BaN2 [No. 139] by PBEsol → basal-plane ρλ 14.56 10⁻¹⁶ Ω m², out-of-plane (c-axis) ρλ product 7.034 10⁻¹⁶ Ω m²